[r2SCAN+rVV10] Ba6PSe2Br3 (C2/m): reflectance trough wavelength = 730 nm, minimum reflectance of the dip = 1 %
[r2SCAN+rVV10] RbIn2TaCl8 (P2/m): electron occupation of the 4p subshell per rubidium atom = 6.0, normalized first moment of the occupied Rb 4p projected density of states about the VBM = -10.48 eV, electron occupation of the 5s subshell per indium atom = 1.9, normalized first moment of the occupied In 5s projected density of states about the VBM = -2.36 eV, electron occupation of the 5p subshell per indium atom = 0.8, electron occupation of the 5d subshell per tantalum atom = 3.3
[r²SCAN] CaGe2F6 (C2/c): K0 = 5 GPa
[r²SCAN] LaAu6Al3 (P1): stiffness coefficient c24 = -7.5 GPa, stiffness coefficient c25 = -9.1 GPa, stiffness coefficient c26 = -9.0 GPa, stiffness coefficient c34 = 10.4 GPa, stiffness coefficient c35 = 1.6 GPa, stiffness coefficient c36 = -3.3 GPa